Computed values

Formula & Symmetry & Case & Method & Remark & Result \\
\hline
GeCl3 & #148 & at 3 GPa & evGW0@r2SCAN & doubtful: the result may owe much to the strain of another method's geometry & 589 nm reflectivity 7.755 %; index of refraction n for 589 nm light 1.772; index of refraction n for 193 nm light 2.102; extinction coefficient k at 193 nm 0.000 \\
In3AlP2Sb2 & #156 & +0.5% equibiaxial strain in (10-10) & r2SCAN & - & 589 nm reflectivity 35.96 %; index of refraction n for 589 nm light 3.938; extinction coefficient k at 589 nm 0.460; index of refraction n for 193 nm light 1.122; extinction coefficient k at 193 nm 2.345 \\
TiPt3 & #59 & - & PBEsol & - & 589 nm reflectivity 55.88 %; extinction coefficient k at 589 nm 3.195; extinction coefficient k at 193 nm 1.980 \\
CuGaSnSe4 & #74 & - & PBEsol & - & 589 nm reflectivity 34.60 %; index of refraction n for 589 nm light 3.644; extinction coefficient k at 589 nm 0.848; index of refraction n for 193 nm light 1.587; extinction coefficient k at 193 nm 2.214 \\
SbNiF6 & #148 & at 4.5 GPa & r2SCAN & - & 589 nm reflectivity 20.90 %; index of refraction n for 589 nm light 2.058; extinction coefficient k at 589 nm 1.028; index of refraction n for 193 nm light 1.605; extinction coefficient k at 193 nm 0.562 \\
MgAl2SnO6 & #164 & at 1.5 GPa & rev-vdW-DF2 & - & 589 nm reflectivity 9.372 %; index of refraction n for 589 nm light 1.870; extinction coefficient k at 589 nm 0.131; index of refraction n for 193 nm light 2.117; extinction coefficient k at 193 nm 0.329 \\
Ti4N3 & #139 & at 7.5 GPa & PBEsol & - & 589 nm reflectivity 55.89 %; index of refraction n for 589 nm light 2.667; extinction coefficient k at 589 nm 3.277; index of refraction n for 193 nm light 2.021; extinction coefficient k at 193 nm 1.802 \\
Mn3Fe3Ga2 & #47 & - & r2SCAN & doubtful & 589 nm reflectivity 60.12 %; index of refraction n for 589 nm light 3.068; extinction coefficient k at 589 nm 3.772; index of refraction n for 193 nm light 1.663; extinction coefficient k at 193 nm 1.736 \\